Relaxed structures from a DFT study of interstitial C near the interface of Al2O3 on 4H-SiC(0001)

They can include metastable forms and reference structures, such as a clean host or a free molecule. Learned potentials proposed many of the starting structures, and made any amorphous part.

A periodic cell (Al50C76H4O81Si75, charge +4), relaxed in r2SCAN:
286
Lattice="11.0974 0 0 -0.4268 11.0892 0 0.2194 0.2714 24.2736" pbc="T T T"
C 8.049 0.886 0.14
C 0.439 8.194 0.111
C 7.295 3.821 0.203
C 4.296 4.53 0.179
C 6.488 6.759 0.19
C 8.742 9.071 0.225
C 5.562 9.701 0.217
C 5.139 1.6 0.338
C 10.231 3.078 0.347
C 1.272 5.247 0.311
C 3.445 7.603 0.321
C 2.613 10.573 0.261
C 2.253 2.427 0.411
C 9.427 6.068 0.375
Si 0.938 9.864 0.649
Si 6.405 0.327 0.834
Si 4.759 6.276 0.768
Si 1.707 7.036 0.809
Si 6.889 8.506 0.791
Si 8.457 2.565 0.893
Si 5.59 3.348 0.854
Si 7.708 5.533 0.879
Si 9.91 7.778 0.943
Si 8.886 10.866 0.855
Si 3.485 1.147 1.023
Si 2.664 4.15 0.995
Si 10.669 4.848 0.979
Si 3.925 9.282 0.957
Si 0.542 2.054 1.064
C 0.854 10.026 2.608
C 6.429 0.369 2.749
C 4.726 6.3 2.703
C 1.731 7.023 2.724
C 6.893 8.514 2.708
C 8.998 10.767 2.726
C 8.542 2.587 2.775
C 5.578 3.341 2.76
C 2.599 4.103 2.841
C 10.685 4.798 2.825
C 7.71 5.545 2.769
C 9.864 7.777 2.796
C 3.869 9.284 2.808
C 3.454 1.129 2.85
C 0.477 1.875 2.863
Si 2.152 8.758 3.344
Si 1.749 0.607 3.409
Si 9.825 1.38 3.424
Si 6.841 2.092 3.403
Si 3.891 2.865 3.446
Si 8.966 4.312 3.425
Si 6.001 5.066 3.388
Si 3.037 5.835 3.406
Si 0.037 6.542 3.419
Si 8.143 7.273 3.386
Si 5.17 8.017 3.363
Si 10.274 9.514 3.354
Si 7.284 10.235 3.373
Si 4.32 10.979 3.442
Si 0.898 3.616 3.475
C 1.738 0.605 5.292
C 9.845 1.366 5.302
C 6.851 2.093 5.295
C 3.876 2.845 5.323
C 0.891 3.581 5.337
C 8.987 4.31 5.309
C 6.001 5.059 5.285
C 3.024 5.811 5.297
C 0.035 6.529 5.299
C 8.14 7.272 5.278
C 5.159 8.011 5.266
C 2.149 8.755 5.255
C 10.281 9.506 5.255
C 7.294 10.228 5.269
C 4.306 10.971 5.314
Si 6.438 0.366 5.921
Si 3.447 1.11 5.927
Si 0.46 1.846 5.931
Si 8.551 2.591 5.933
Si 5.585 3.338 5.931
Si 2.601 4.084 5.943
Si 10.693 4.811 5.94
Si 7.706 5.552 5.918
Si 4.729 6.295 5.92
Si 1.736 7.03 5.921
Si 9.846 7.774 5.898
Si 6.86 8.503 5.906
Si 3.869 9.24 5.904
Si 0.881 9.977 5.913
Si 8.995 10.723 5.909
C 6.438 0.348 7.798
C 3.449 1.098 7.804
C 0.472 1.83 7.81
C 8.559 2.575 7.815
C 5.595 3.325 7.813
C 2.602 4.06 7.824
C 10.702 4.792 7.818
C 7.72 5.54 7.801
C 4.732 6.275 7.806
C 1.742 7.005 7.809
C 9.852 7.761 7.779
C 6.86 8.49 7.791
C 3.872 9.224 7.798
C 0.895 9.957 7.794
C 9.001 10.711 7.792
Si 11.138 0.102 8.437
Si 8.128 0.844 8.442
Si 5.158 1.596 8.43
Si 10.267 3.06 8.439
Si 9.418 6.048 8.444
Si 0.452 8.24 8.442
Si 8.56 8.99 8.433
Si 2.591 10.466 8.447
Si 2.176 2.334 8.453
Si 7.291 3.834 8.47
Si 4.308 4.554 8.458
Si 1.308 5.283 8.466
Si 6.432 6.771 8.453
Si 3.443 7.508 8.452
Si 5.577 9.72 8.452
C 8.12 0.819 10.329
C 5.17 1.586 10.293
C 10.269 3.021 10.309
C 4.317 4.527 10.347
C 9.438 6.041 10.31
C 6.444 6.75 10.326
C 3.445 7.485 10.34
C 0.466 8.211 10.322
C 8.562 8.977 10.304
C 5.582 9.699 10.346
C 2.603 10.456 10.341
C 10.728 11.158 10.315
C 2.195 2.316 10.351
C 7.309 3.836 10.378
C 1.31 5.243 10.367
Si 0.479 1.796 10.92
Si 8.564 2.532 10.916
Si 9.008 10.681 10.922
Si 6.418 0.327 10.988
Si 3.486 1.082 10.961
Si 5.616 3.291 10.956
Si 2.618 4.03 10.968
Si 10.677 4.748 10.965
Si 7.77 5.574 11.047
Si 4.754 6.254 10.97
Si 1.74 6.959 10.966
Si 9.857 7.746 10.968
Si 6.877 8.454 11.011
Si 3.887 9.195 10.967
Si 0.912 9.909 10.973
H 0.509 1.754 12.391
O 10.509 4.654 12.538
H 4.734 6.242 12.455
O 9.079 10.728 12.546
O 6.213 0.401 12.617
O 3.624 1.141 12.626
O 8.456 2.448 12.564
O 5.596 3.171 12.612
O 2.764 3.998 12.636
O 1.788 6.925 12.601
O 9.735 7.9 12.604
O 6.897 8.333 12.602
O 3.814 9.297 12.6
O 0.909 9.706 12.605
O 7.923 5.766 12.654
Al 4.277 10.847 13.514
Al 4.003 2.817 13.575
Al 8.07 7.413 13.571
Al 6.901 2.273 13.737
Al 9.369 3.989 13.71
Al 1.994 8.427 13.686
Al 10.154 9.385 13.711
Al 9.59 0.975 13.805
Al 2.568 5.295 13.998
O 10.355 2.542 14.178
O 10.489 11.047 14.445
O 7.977 0.967 14.605
O 5.126 1.806 14.611
O 7.724 3.699 14.573
O 8.677 8.87 14.62
O 2.737 10.063 14.613
O 3.944 4.268 14.734
O 2.877 6.97 14.695
O 0.464 8.682 14.741
O 2.065 1.591 14.88
Al 1.115 10.97 14.873
O 1.261 4.442 14.98
Al 0.733 2.691 15.117
O 9.741 5.141 15.069
O 7.628 6.757 15.24
O 5.167 10.418 15.166
Al 7.922 5.056 15.727
Al 6.734 11.101 15.789
Al 0.114 5.388 15.98
Al 3.844 9.503 16.059
Al 4.787 1.226 16.246
Al 8.163 8.302 16.227
Al 4.471 4.251 16.411
Al 2.847 7.034 16.454
O 0.964 6.784 16.59
Al 0.364 8.508 16.55
O 0.629 10.552 16.617
O 11.011 2.231 16.698
O 6.25 4.281 16.746
O 4.539 7.9 16.78
O 2.306 8.746 16.808
O 6.439 1.292 16.911
O 7.396 9.928 16.904
O 4.065 2.623 17.11
O 9.722 8.391 17.134
O 3.515 10.982 17.096
O 3.271 5.392 17.198
O 8.847 4.9 17.341
Al 0.274 0.766 17.599
O 0.331 4.572 17.615
Al 6.915 2.87 17.692
O 7.306 7.335 17.704
Al 10.052 3.418 17.791
Al 1.949 10.248 17.87
O 8.569 2.461 18.141
Al 5.649 7.702 18.143
Al 1.913 4.955 18.313
Al 8.617 6.328 18.357
O 1.881 0.859 18.483
Al 3.296 1.94 18.542
O 0.582 8.971 18.631
O 9.69 11.073 18.587
Al 7.137 10.238 18.674
O 5.571 9.388 18.849
Al 9.881 8.96 18.976
O 2.401 3.379 19.135
O 10.646 2.499 19.333
O 6.173 3.389 19.34
O 2.851 9.552 19.259
O 9.829 7.105 19.366
O 4.599 1.076 19.526
Al 9.226 1.306 19.486
O 1.811 6.299 19.474
O 5.258 6.433 19.487
O 7.398 0.71 19.626
Al 1.79 8.12 19.605
O 8.156 9.193 19.604
Al 4.33 10.372 19.597
O 8.068 5.466 19.809
Al 6.403 5.06 19.942
Al 1.061 2.747 20.141
Al 5.994 1.97 20.429
Al 9.448 6.243 20.9
O 10.174 9.449 20.919
O 0.805 4.239 21.038
Al 4.312 6.88 20.996
O 2.789 7.806 21.08
O 1.583 1.335 21.165
O 9.754 0.834 21.326
Al 1.629 5.867 21.333
O 4.41 10.116 21.342
Al 8.446 9.146 21.389
Al -0.083 11.033 21.534
O 4.521 2.565 21.621
O 3.48 5.399 21.573
O 0.056 6.892 21.596
O 1.208 9.684 21.738
O 7.309 2.29 21.762
O 6.44 5.07 21.799
O 8.31 7.345 21.754
O 5.643 7.779 21.785
O 9.347 4.642 22.013
O 7.155 10.254 22.012
Al 3.104 1.51 22.133
Al 2.892 9.42 22.073
Al 8.258 0.826 22.366
Al -0.049 8.505 22.413
Al 7.718 3.921 22.487
Al 10.988 4.083 22.545
Al 6.847 6.746 22.524
Al 5.588 9.484 22.541
Al 4.059 4.082 22.618
O 9.363 9.246 23.099
O 2.975 11.095 23.073
O 2.676 2.857 23.225
O 1.225 5.224 23.169
O 3.743 8.428 23.25
H 5.35 1.835 23.519
C 10.877 2.371 23.533
O 0.226 11.153 23.533
H 9.685 6.341 23.56
C 11.034 1.089 24.149

A periodic cell (Al50C76H4O81Si75), relaxed in r2SCAN:
286
Lattice="11.0974 0 0 -0.4268 11.0892 0 0.2194 0.2714 24.2736" pbc="T T T"
C 7.288 3.691 0.249
C 4.253 4.4 0.18
C 6.469 6.614 0.222
C 0.41 8.156 0.188
C 5.551 9.584 0.194
C 11.087 0.055 0.298
C 8.1 0.714 0.254
C 5.136 1.47 0.332
C 10.15 2.879 0.301
C 1.249 5.161 0.308
C 3.397 7.456 0.261
C 8.661 8.868 0.27
C 2.551 10.436 0.282
C 2.168 2.295 0.365
C 9.429 5.905 0.414
Si 5.571 3.227 0.847
Si 4.72 6.148 0.758
Si 1.67 6.955 0.837
Si 6.864 8.359 0.792
Si 6.429 0.202 0.85
Si 7.695 5.396 0.917
Si 3.889 9.153 0.89
Si 0.836 9.845 0.858
Si 8.941 10.626 0.919
Si 3.454 1.027 0.991
Si 0.453 1.742 0.958
Si 8.459 2.404 0.952
Si 2.606 4.011 0.984
Si 10.68 4.67 1.006
Si 9.888 7.639 0.976
C 4.704 6.185 2.703
C 6.873 8.399 2.72
C 6.409 0.248 2.769
C 3.428 1.016 2.835
C 0.449 1.763 2.815
C 8.521 2.469 2.832
C 5.558 3.226 2.763
C 2.575 3.986 2.835
C 10.675 4.674 2.848
C 7.697 5.43 2.801
C 1.709 6.913 2.753
C 9.848 7.656 2.835
C 3.847 9.157 2.771
C 0.867 9.887 2.76
C 8.985 10.619 2.802
Si 1.722 0.508 3.434
Si 9.817 1.254 3.439
Si 6.82 1.977 3.425
Si 3.87 2.751 3.439
Si 5.981 4.954 3.396
Si 3.014 5.719 3.408
Si 0.021 6.424 3.445
Si 8.125 7.164 3.412
Si 5.15 7.906 3.36
Si 2.144 8.643 3.396
Si 10.262 9.39 3.43
Si 7.269 10.119 3.405
Si 4.294 10.861 3.431
Si 0.877 3.476 3.469
Si 8.951 4.193 3.454
C 1.725 0.516 5.317
C 9.837 1.264 5.325
C 6.834 1.991 5.318
C 3.864 2.743 5.323
C 0.879 3.476 5.341
C 8.978 4.213 5.335
C 5.989 4.96 5.296
C 3.015 5.706 5.304
C 0.025 6.428 5.327
C 8.127 7.176 5.306
C 5.146 7.913 5.274
C 2.153 8.648 5.295
C 10.27 9.397 5.315
C 7.275 10.126 5.301
C 4.285 10.866 5.315
Si 6.42 0.264 5.939
Si 3.436 1.013 5.939
Si 8.544 2.489 5.948
Si 5.574 3.239 5.94
Si 2.59 3.98 5.945
Si 7.697 5.454 5.936
Si 4.721 6.196 5.93
Si 1.733 6.927 5.941
Si 9.837 7.67 5.934
Si 6.847 8.405 5.932
Si 3.864 9.139 5.928
Si 0.879 9.877 5.94
Si 8.982 10.623 5.937
Si 0.45 1.749 5.952
Si 10.689 4.707 5.957
C 6.421 0.267 7.819
C 3.442 1.021 7.819
C 0.461 1.753 7.831
C 8.549 2.495 7.832
C 5.585 3.247 7.822
C 2.595 3.979 7.828
C 10.697 4.712 7.836
C 7.712 5.463 7.816
C 4.726 6.2 7.821
C 1.738 6.925 7.827
C 9.844 7.68 7.811
C 6.849 8.408 7.82
C 3.866 9.147 7.822
C 0.889 9.878 7.821
C 8.985 10.632 7.817
Si 5.156 1.517 8.44
Si 10.704 11.108 8.444
Si 8.119 0.764 8.454
Si 2.173 2.254 8.459
Si 10.263 2.979 8.451
Si 7.289 3.756 8.47
Si 4.305 4.475 8.454
Si 1.312 5.202 8.466
Si 9.418 5.964 8.454
Si 6.437 6.684 8.471
Si 3.443 7.425 8.463
Si 0.454 8.151 8.457
Si 8.557 8.906 8.453
Si 5.573 9.634 8.472
Si 2.592 10.388 8.46
C 8.104 0.765 10.347
C 5.163 1.535 10.307
C 10.257 2.972 10.331
C 4.31 4.472 10.346
C 9.441 5.987 10.322
C 8.558 8.921 10.331
C 10.714 11.1 10.323
C 2.184 2.264 10.368
C 7.305 3.783 10.381
C 1.318 5.191 10.367
C 6.449 6.684 10.36
C 3.44 7.425 10.361
C 0.469 8.145 10.351
C 5.567 9.632 10.376
C 2.597 10.406 10.362
Si 0.461 1.744 10.911
Si 8.538 2.491 10.906
Si 5.605 3.252 10.938
Si 10.682 4.718 10.945
Si 8.985 10.643 10.922
Si 6.39 0.275 10.987
Si 3.476 1.049 10.967
Si 2.609 3.989 10.962
Si 7.775 5.526 11.05
Si 4.745 6.201 10.96
Si 1.738 6.904 10.978
Si 9.846 7.708 10.973
Si 6.858 8.406 11.013
Si 3.86 9.146 10.971
Si 0.894 9.866 10.952
H 0.492 1.694 12.384
O 10.597 4.691 12.529
H 4.706 6.177 12.453
O 6.173 0.312 12.613
O 3.627 1.139 12.64
O 8.424 2.451 12.564
O 5.594 3.193 12.604
O 2.759 4.014 12.64
O 1.836 6.867 12.643
O 9.751 7.899 12.626
O 6.904 8.277 12.612
O 3.731 9.241 12.627
O 0.883 9.677 12.596
O 9.082 10.745 12.553
O 8.017 5.695 12.68
Al 4.249 10.828 13.483
Al 3.973 2.89 13.59
Al 8.133 7.453 13.568
Al 9.587 1.082 13.741
Al 9.359 4.16 13.658
Al 2.023 8.51 13.678
Al 10.201 9.466 13.694
Al 6.912 2.403 13.764
Al 2.577 5.467 13.922
O 10.337 2.666 14.112
O 10.535 11.172 14.384
O 7.984 1.057 14.594
O 5.161 1.968 14.628
O 7.756 3.803 14.599
O 8.713 8.956 14.609
O 2.734 10.206 14.603
O 3.956 4.427 14.719
O 2.908 7.136 14.725
O 2.093 1.797 14.805
O 0.488 8.773 14.778
O 1.284 4.623 14.947
Al 1.146 11.164 14.862
Al 0.727 2.884 15.009
O 9.786 5.271 15.048
O 5.177 10.491 15.143
O 7.648 6.857 15.244
Al 7.961 5.172 15.739
Al 6.721 11.207 15.767
Al 0.161 5.551 15.98
Al 3.849 9.664 16.078
Al 4.804 1.411 16.242
Al 8.17 8.433 16.213
Al 4.492 4.446 16.396
Al 2.874 7.212 16.486
O 11.009 2.459 16.588
O 1.011 6.939 16.637
Al 0.409 8.664 16.597
O 0.652 10.791 16.598
O 6.287 4.437 16.75
O 4.556 8.055 16.836
O 2.337 8.941 16.847
O 6.459 1.425 16.878
O 7.388 10.05 16.897
O 3.506 11.183 17.029
O 4.133 2.82 17.111
O 9.736 8.519 17.127
O 3.305 5.582 17.242
O 8.938 5.12 17.315
Al 0.281 1.043 17.569
O 0.397 4.753 17.64
Al 6.898 2.992 17.692
Al 10.09 3.62 17.73
O 7.318 7.511 17.708
Al 1.949 10.512 17.852
O 8.586 2.675 18.078
Al 5.654 7.817 18.216
Al 8.679 6.547 18.334
O 1.901 1.188 18.396
Al 1.94 5.22 18.399
O 9.705 11.226 18.473
Al 3.387 2.157 18.559
O 0.614 9.158 18.604
Al 7.133 10.355 18.675
Al 9.921 9.173 18.939
O 5.569 9.518 18.906
O 10.73 2.579 19.146
O 2.503 3.606 19.154
O 2.73 10.072 19.348
Al 9.193 1.457 19.352
O 6.217 3.503 19.356
O 9.852 7.335 19.384
O 7.387 0.869 19.5
O 4.672 1.227 19.485
O 5.395 6.511 19.536
O 1.791 6.555 19.613
O 8.23 9.403 19.625
O 8.148 5.613 19.74
Al 4.345 10.51 19.7
Al 1.835 8.496 19.808
Al 1.124 2.835 20.004
Al 6.511 5.16 19.962
Al 6.044 2.062 20.445
O 3.446 8.207 20.599
O 0.782 4.338 20.893
Al 9.433 6.425 20.881
O 1.579 1.4 21.046
O 10.271 9.723 20.997
O 9.676 1.102 21.062
Al 4.481 6.965 21.087
Al 1.601 5.912 21.339
Al 8.542 9.329 21.43
Al 11.214 0.309 21.463
O 1.415 9.122 21.52
O 4.541 10.402 21.473
O 4.473 2.587 21.616
O 3.47 5.52 21.594
O -0.018 6.88 21.684
O 8.304 7.521 21.703
O 7.303 2.406 21.77
O 6.503 5.198 21.799
O 5.765 7.973 21.887
O 9.252 4.894 21.954
O 7.351 10.521 22.026
Al 3.066 1.457 22.109
Al 3.074 9.347 22.054
Al 10.903 4.293 22.347
Al 8.553 1.215 22.512
Al 7.76 3.984 22.532
Al 0.005 8.542 22.486
Al 5.85 9.727 22.489
Al 3.958 4.083 22.605
Al 6.928 6.848 22.56
O 2.71 10.964 23.036
O 1.22 5.192 23.129
O 3.48 7.986 23.105
O 9.395 9.193 23.147
O 11.271 0.551 23.168
O 2.614 2.796 23.179
C 10.124 2.794 23.195
H 5.363 1.723 23.511
H 9.68 6.229 23.6

A periodic cell (Al50C76H4O81Si75, charge +1, net moment 1 μB), relaxed in r2SCAN:
286
Lattice="11.0974 0 0 -0.4268 11.0892 0 0.2194 0.2714 24.2736" pbc="T T T"
C 8.165 0.798 0.121
C 7.291 3.744 0.217
C 4.261 4.446 0.173
C 6.47 6.662 0.215
C 0.409 8.217 0.183
C 8.662 8.924 0.236
C 5.568 9.636 0.175
C 5.153 1.524 0.306
C 10.307 3.104 0.256
C 3.414 7.525 0.26
C 2.553 10.492 0.258
C 0.057 0.147 0.412
C 2.194 2.351 0.376
C 1.275 5.255 0.4
C 9.438 5.987 0.422
Si 6.458 0.272 0.805
Si 8.585 2.533 0.806
Si 5.584 3.276 0.847
Si 4.722 6.198 0.763
Si 6.87 8.405 0.793
Si 7.712 5.453 0.902
Si 1.687 7.031 0.865
Si 3.905 9.217 0.89
Si 0.879 9.861 0.906
Si 8.932 10.683 0.89
Si 3.469 1.085 0.972
Si 0.449 1.929 0.955
Si 2.625 4.074 1.009
Si 9.894 7.706 0.977
Si 10.686 4.769 1.077
C 6.453 0.307 2.723
C 8.583 2.531 2.732
C 4.72 6.237 2.701
C 6.89 8.448 2.711
C 3.456 1.068 2.818
C 0.48 1.831 2.815
C 5.585 3.278 2.75
C 7.716 5.48 2.787
C 1.737 6.985 2.773
C 9.864 7.719 2.834
C 3.872 9.218 2.766
C 0.899 9.935 2.78
C 9.005 10.677 2.762
C 2.604 4.037 2.853
C 10.701 4.759 2.9
Si 1.748 0.573 3.43
Si 9.85 1.32 3.412
Si 6.874 2.039 3.372
Si 3.898 2.8 3.44
Si 8.979 4.248 3.443
Si 6.002 5.007 3.391
Si 3.034 5.773 3.419
Si 8.145 7.212 3.41
Si 5.169 7.958 3.358
Si 2.178 8.7 3.421
Si 10.283 9.444 3.427
Si 7.292 10.169 3.386
Si 4.327 10.922 3.413
Si 0.9 3.539 3.487
Si 0.046 6.497 3.469
C 1.75 0.566 5.311
C 9.859 1.312 5.303
C 6.871 2.042 5.278
C 3.891 2.789 5.32
C 8.995 4.257 5.325
C 6.009 5.009 5.288
C 3.034 5.756 5.311
C 0.048 6.488 5.341
C 8.148 7.222 5.301
C 5.166 7.961 5.268
C 2.18 8.701 5.309
C 10.289 9.45 5.308
C 7.3 10.173 5.281
C 4.316 10.918 5.298
C 0.902 3.527 5.352
Si 6.449 0.317 5.919
Si 3.462 1.06 5.933
Si 0.471 1.796 5.947
Si 8.568 2.535 5.937
Si 5.603 3.283 5.926
Si 2.614 4.026 5.95
Si 7.717 5.498 5.933
Si 4.742 6.243 5.93
Si 9.856 7.721 5.939
Si 6.868 8.452 5.925
Si 3.892 9.191 5.928
Si 0.9 9.929 5.941
Si 9.003 10.674 5.928
Si 10.708 4.758 5.958
Si 1.756 6.978 5.955
C 6.443 0.312 7.802
C 3.462 1.059 7.812
C 0.477 1.79 7.825
C 8.569 2.534 7.821
C 5.609 3.286 7.811
C 2.615 4.019 7.831
C 10.713 4.753 7.835
C 7.731 5.503 7.814
C 4.745 6.241 7.818
C 1.756 6.967 7.837
C 9.861 7.722 7.814
C 6.867 8.452 7.812
C 3.888 9.191 7.822
C 0.905 9.92 7.821
C 9.004 10.673 7.81
Si 8.139 0.803 8.444
Si 5.174 1.556 8.428
Si 10.282 3.018 8.444
Si 4.327 4.513 8.448
Si 8.573 8.946 8.449
Si 10.721 11.147 8.445
Si 2.19 2.291 8.452
Si 7.31 3.793 8.464
Si 1.327 5.24 8.47
Si 9.435 6.002 8.458
Si 6.455 6.726 8.465
Si 3.463 7.466 8.464
Si 0.47 8.194 8.463
Si 5.595 9.68 8.467
Si 2.608 10.428 8.457
C 8.123 0.795 10.337
C 5.175 1.567 10.298
C 10.274 3.001 10.322
C 4.329 4.504 10.343
C 9.454 6.014 10.33
C 8.571 8.949 10.327
C 10.727 11.132 10.329
C 2.196 2.294 10.36
C 7.324 3.809 10.382
C 1.326 5.22 10.375
C 6.462 6.72 10.351
C 3.455 7.46 10.362
C 0.481 8.181 10.359
C 5.587 9.677 10.377
C 2.608 10.438 10.36
Si 0.474 1.777 10.912
Si 8.562 2.514 10.899
Si 5.621 3.28 10.927
Si 2.624 4.015 10.949
Si 8.998 10.665 10.917
Si 6.41 0.32 10.98
Si 3.486 1.077 10.958
Si 10.687 4.738 10.956
Si 7.781 5.556 11.045
Si 4.761 6.235 10.959
Si 1.75 6.935 10.973
Si 9.856 7.735 10.974
Si 6.872 8.438 11.01
Si 3.878 9.184 10.963
Si 0.908 9.901 10.966
H 0.501 1.731 12.389
O 10.574 4.658 12.54
H 4.725 6.204 12.451
O 6.205 0.414 12.62
O 3.626 1.164 12.634
O 8.46 2.434 12.562
O 5.612 3.193 12.601
O 2.78 4.019 12.631
O 1.829 6.885 12.638
O 9.749 7.903 12.63
O 6.908 8.306 12.61
O 3.765 9.28 12.616
O 0.902 9.715 12.618
O 9.079 10.732 12.553
O 7.987 5.719 12.677
Al 4.026 2.898 13.547
Al 4.269 10.86 13.494
Al 8.098 7.423 13.565
Al 6.907 2.301 13.712
Al 9.356 4.081 13.67
Al 2.044 8.498 13.667
Al 10.146 9.43 13.707
Al 9.57 1.041 13.762
Al 2.563 5.417 13.922
O 10.328 2.611 14.175
O 10.451 11.104 14.454
O 7.969 1.011 14.606
O 5.102 1.88 14.62
O 7.721 3.735 14.567
O 8.691 8.888 14.637
O 2.746 10.131 14.614
O 3.937 4.373 14.729
O 2.906 7.084 14.714
O 0.503 8.807 14.794
O 2.006 1.616 14.929
Al 1.078 10.979 14.853
O 1.272 4.534 14.95
Al 0.717 2.781 15.076
O 9.745 5.224 15.057
O 5.214 10.384 15.092
O 7.597 6.803 15.246
Al 7.895 5.103 15.691
Al 6.695 11.152 15.769
Al 0.141 5.495 15.94
Al 3.887 9.572 16.029
Al 8.144 8.344 16.234
Al 4.73 1.39 16.259
Al 4.437 4.398 16.413
Al 2.864 7.155 16.468
O 1.004 6.88 16.596
Al 0.393 8.604 16.633
O 10.967 2.379 16.685
O 6.223 4.373 16.733
O 0.59 10.629 16.652
O 4.565 7.965 16.8
O 6.396 1.363 16.872
O 2.359 8.873 16.875
O 7.394 10.013 16.918
O 3.564 11.069 17.009
O 9.705 8.415 17.143
O 4.07 2.786 17.158
O 8.795 4.951 17.295
O 3.254 5.536 17.259
Al 0.355 0.95 17.544
O 0.31 4.727 17.599
Al 6.854 2.928 17.651
Al 10.011 3.575 17.74
O 7.273 7.39 17.736
Al 2.023 10.479 17.784
O 8.533 2.531 18.015
Al 5.608 7.738 18.214
O 1.955 1.138 18.269
Al 1.844 5.206 18.375
Al 8.514 6.293 18.368
Al 3.306 2.183 18.631
O 0.556 8.9 18.6
Al 7.075 10.288 18.681
O 10.457 0.338 18.915
O 5.512 9.455 18.891
Al 9.904 8.722 18.979
O 2.341 3.611 19.187
O 6.131 3.396 19.327
Al 9.114 1.579 19.45
O 10.497 2.859 19.359
O 9.785 6.98 19.36
O 2.581 10.066 19.381
O 7.387 0.793 19.544
O 4.586 1.149 19.498
O 5.333 6.41 19.515
O 8.205 9.272 19.525
O 1.708 6.444 19.684
Al 4.247 10.403 19.692
O 8.051 5.364 19.793
Al 1.82 8.364 19.768
Al 6.384 5.036 19.971
Al 0.961 2.951 20.12
Al 5.915 1.997 20.439
O 3.489 8.208 20.47
Al 10.643 11.214 20.689
O 10.184 9.418 20.8
O 1.513 1.425 20.9
Al 9.389 6.162 20.929
Al 4.412 6.912 21.04
O 9.598 1.079 21.188
O 0.693 4.231 21.246
Al 1.475 5.864 21.449
Al 8.468 9.111 21.354
O 1.408 8.852 21.476
O 4.49 10.348 21.46
O 4.398 2.597 21.576
O 3.398 5.522 21.618
O 10.941 6.787 21.741
O 8.242 7.326 21.651
O 7.196 2.294 21.782
O 6.386 5.095 21.809
O 5.727 7.869 21.841
O 7.246 10.314 21.929
Al 2.959 1.482 22.04
O 9.223 4.625 22.035
Al 3 9.341 22.014
Al 8.255 0.888 22.364
O 0.067 10.814 22.429
Al 7.624 3.914 22.53
Al -0.053 8.526 22.452
Al 5.726 9.579 22.49
Al 3.917 4.096 22.611
Al 6.857 6.753 22.562
Al 10.841 4.236 22.77
O 2.661 10.99 22.996
O 3.546 8.083 23.101
O 9.308 9.121 23.081
O 2.569 2.814 23.167
C 0.26 0.535 23.323
O 1.225 5.294 23.252
H 5.345 1.787 23.486
H 9.721 6.303 23.608
